Calculated properties

MgCoBO<sub>4</sub> (Pnma, #62), Co interstitial by r²SCAN with HSE06 band edges -> zero-phonon line energy E<sub>ZPL</sub> for capture of a hole by the defect with charge +1 2.42 eV, relaxation energy E<sub>rel</sub> (hole capture, initial charge +1) 0.47 eV, mean phonon energy ħω for hole capture at q = +1 86 meV, lower bound on the Huang–Rhys factor S for hole capture in charge state +1 5.4, classical barrier height E<sub>b</sub> for nonradiative h⁺ capture at q = +1 2.03 eV, peak emission energy E<sub>em</sub> for hole capture at charge +1 (if radiative) 1.95 eV
SrSnTeO6 (P312), Sn vacancy by r²SCAN with HSE06 band edges -> zero-phonon line energy E<sub>ZPL</sub> for capture of a hole by the defect with charge -1 2.62 eV, relaxation energy E<sub>rel</sub> (hole capture, initial charge -1) 1.56 eV, peak emission energy E<sub>em</sub> for hole capture at charge -1 (if radiative) 1.06 eV, emission FWHM at 300 K for hole capture in charge state -1 0.70 eV
Zn3BeSe4 (P-43m), Se on Zn's site by r²SCAN with HSE06 band edges (remark: further charges may be stable) -> zero-phonon line energy E<sub>ZPL</sub> for capture of a hole by the defect with charge -2 1.85 eV, relaxation energy E<sub>rel</sub> (hole capture, initial charge -2) 0.64 eV, mean phonon energy ħω for hole capture at q = -2 18 meV, lower bound on the Huang–Rhys factor S for hole capture in charge state -2 35.6, classical barrier height E<sub>b</sub> for nonradiative h⁺ capture at q = -2 0.58 eV, peak emission energy E<sub>em</sub> for hole capture at charge -2 (if radiative) 1.21 eV
calcium fluoride (Pnma, #62), F interstitial by r²SCAN with HSE06 band edges -> E<sub>ZPL</sub> (electron capture, initial charge 0) 7.38 eV, Franck–Condon shift for electron capture at charge 0 2.80 eV, average phonon energy for electron capture in charge state 0 64 meV, lower limit on the Huang–Rhys factor for electron capture by a center of charge 0 43.5, classical energy barrier to non-radiative electron capture by the defect in charge state 0 1.87 eV, peak photon energy emitted if electron capture by the 0 charge state is radiative 4.58 eV